- tetragonal Al4CuPt in P4/mmm, under an applied pressure of 2 GPa: DFT (PBE) cell length a 4.198 Å, lattice parameter c 5.743 Å, mass per unit volume 6.013 g/cc, average nearest-neighbor distance 2.530 Å, distance from aluminum to the closest atom in its first coordination shell 2.523 Å, maximum distance from Al to its first-shell neighbors 2.969 Å
- monoclinic Ta2ScLuO8 in Cm, uniaxial strain ε = -2% along [100]: DFT (r2SCAN) cell length a 12.88 Å, b-axis length 3.956 Å, lattice parameter c 6.972 Å, mass per unit volume 6.920 g/cc, average nearest-neighbor distance 1.949 Å, distance from lutetium to the closest atom in its first coordination shell 2.095 Å
- MgZnSn2O6 in R3, at 2 GPa: DFT (PBEsol) cell length a 5.276 Å, lattice parameter c 14.01 Å, mass per unit volume 6.239 g/cc, average nearest-neighbor distance 2.031 Å, distance from magnesium to the closest atom in its first coordination shell 2.044 Å, maximum distance from Mg to its first-shell neighbors 2.169 Å
- tetragonal AuNaCs2Cl6 in I4/mmm, under an applied pressure of 3 GPa: DFT (PBE) cell length a 7.062 Å, lattice parameter c 11.15 Å, mass per unit volume 4.173 g/cc, average nearest-neighbor distance 2.626 Å, distance from cesium to the closest atom in its first coordination shell 3.539 Å, maximum distance from Cs to its first-shell neighbors 3.746 Å
- rhombohedral CuAuBr2 in R3m, under an applied pressure of 1.5 GPa: DFT (PBE) cell length a 4.002 Å, lattice parameter c 21.96 Å, mass per unit volume 6.874 g/cc, average nearest-neighbor distance 2.437 Å
- CuSbCl4 in C2/m: PBE+D3(BJ) cell length a 11.96 Å, b-axis length 3.755 Å, lattice parameter c 6.646 Å, mass per unit volume 3.659 g/cc, average nearest-neighbor distance 2.583 Å, ∠(a, c) of the conventional cell 96.09 deg
- monoclinic AlZr6Sb in C2/m, (001) plane strained biaxially by +2%: DFT (PBEsol) cell length a 10.41 Å, b-axis length 4.315 Å, lattice parameter c 8.413 Å, mass per unit volume 6.743 g/cc, average nearest-neighbor distance 2.997 Å, distance from antimony to the closest atom in its first coordination shell 3.072 Å
- rhombohedral ZnHg6SeTe6 in R3m, (0001) plane strained biaxially by -1%: DFT (PBE) cell length a 4.581 Å, lattice parameter c 79.92 Å, mass per unit volume 7.249 g/cc, average nearest-neighbor distance 2.793 Å, distance from tellurium to the closest atom in its first coordination shell 2.683 Å, maximum distance from Te to its first-shell neighbors 2.884 Å